{"compound": "I-4 BAsO4(100) on P4/nbm BaAl2Te4(100)", "method": "r2SCAN+rVV10 with HSE06 band edges", "valence offset (film less substrate) [eV]": -5.69, "conduction offset (film less substrate) [eV]": -0.957}
{"compound": "orthorhombic MgSiN₂(100)/cubic Ge(100)", "method": "r2SCAN+rVV10", "work of separation [J/m²]": 1.63, "shortest distance across [Å]": 1.89, "interface dipole [eV]": -0.314}
{"compound": "hexagonal MoS₂(0001) on top of orthorhombic Al₄CO₄(010)", "method": "r2SCAN+rVV10 with HSE06 band edges", "valence offset (film less substrate) [eV]": 2.75, "conduction offset (film less substrate) [eV]": -1.01}
{"compound": "zircon-type HfSiO₄(110) on top of cubic BaS(100)", "method": "r2SCAN+rVV10 with HSE06 band edges", "valence offset (film less substrate) [eV]": -4.11, "conduction offset (film less substrate) [eV]": 0.119}
{"compound": "Fm-3m NaCl(100) on I41/a SrMoO4(001)", "method": "r2SCAN+rVV10", "work of separation [J/m²]": 0.595, "shortest distance across [Å]": 2.30, "interface dipole [eV]": -0.415}
{"compound": "β-W(110)/orthorhombic KNbO₃(010)", "method": "r2SCAN+rVV10", "shortest distance across [Å]": 1.89, "interface dipole [eV]": 0.513}
{"compound": "Fm-3m Ag(100) on Fm-3m Li2S(111)", "method": "r2SCAN+rVV10", "shortest distance across [Å]": 2.59, "interface dipole [eV]": 1.52}
{"compound": "K/CdSe(0001) interface", "method": "DFT (r2SCAN)", "interface energy [J/m²]": -1.90}
{"compound": "cubic SrF₂(111) on top of cubic BaTe(100)", "method": "r2SCAN+rVV10 with HSE06 band edges", "valence offset (film less substrate) [eV]": -5.17, "conduction offset (film less substrate) [eV]": 1.85}
{"compound": "orthorhombic BaSiN₂(010) on top of hexagonal GaN(112̄0)", "method": "r2SCAN+rVV10 with HSE06 band edges", "valence offset (film less substrate) [eV]": 2.49, "conduction offset (film less substrate) [eV]": 3.43}
{"compound": "hexagonal Ba₂CdSiF₂", "space_group": "P6₃/mmc", "method": "r2SCAN+rVV10", "shear modulus [GPa]": 30, "Young's modulus [GPa]": 76}
{"compound": "hexagonal Ta₂GaC(0001)/tetragonal ZnF₂(100)", "method": "r2SCAN+rVV10", "shortest distance across [Å]": 2.13, "interface dipole [eV]": -0.347}